Computed values

| Crystal | Symmetry | Method | Remark | Electron band mass [m_e] |
|---|---|---|---|---|
| Li₄CuNI₂ | Immm, No. 71 | r2SCAN+rVV10 | - | 0.40 |
| CaMgSeS | Amm2 | LDA | doubtful | 0.54 |
| InGaAlVAs₄ | Pm, No. 6 | HSE06 | doubtful | 1.61 |
| ScSbSe₃ | P2₁/m, No. 11 | r2SCAN | - | 0.57 |